First-principles data

Task: estimate the DFT (r2SCAN) result for an O atom (bonded to 3 In; to 3 In and 1 Zn without the defect; 3.92 Å from the defect) at an O vacancy holding two H (charge 0; as two H on metals; the missing O was bonded to 1 In, 1 Ga and 2 Zn; nearest metals Ga at 1.9 Å, Zn at 2.1 Å, Zn at 3.1 Å, In at 3.3 Å and In at 3.4 Å) in amorphous InGaZnO4 (cooled at 270 K/ps) (remark: not checked against measurements; a learned potential made the glass; includes a lasting rearrangement of the glass; with the core hole its sign may differ).
Answer: initial-state chemical shift of the O 1s binding energy from its mean in the defect-free film -0.12 eV and initial-state oxygen 1s core-electron binding energy minus that of the same atom without the defect 0.07 eV